Formula  Symmetry  Method  Result
Pd2Se3  R-3c  HSE  theoretical bandgap 0.0 eV
CeAc2UN4  P2/m  r²SCAN  ΔE_f -1.5 eV atom⁻¹
Ba2Cu3As4  Ibam, #72  r²SCAN  bulk modulus 61 GPa
Ba2Cu2Te2S  C2/m, #12  r²SCAN+rVV10  theoretical bandgap 1.1 eV
LaNiIn  P-62m, #189  r²SCAN  worst-axis resistivity scaling figure of merit ρ_0 × λ 22.9 ×10⁻¹⁶ Ω m²
Y2CrRuO7  Imma, #74  r²SCAN+U  magnetic moment 0.0 μB/atom
Sc3V2Si3  P63/mcm  r²SCAN  fractional change in magnetic moment per fractional change in volume 3.54; modulus of hydrostatic compression 98.4 GPa
Mg2Ag4Zn  Cmmm, #65  r²SCAN  unscreened plasma energy of the conduction electrons 6.93 eV; lowest principal unscreened plasma frequency 5.83 eV; lowest-energy plasmon 7.76 eV; negative of the ratio of the real to the imaginary part of the permittivity at 633 nm 2.2; solar-weighted absorptance of an optically thick sample 18 %; light transmittance τ_v of a 10 nm layer 36 %